DFT results

Al2SnTe4 in R-3m (element: Te) was studied in DFT-r2SCAN, where its average screening contribution to the Te 3d5/2 shift equals 0.85 eV.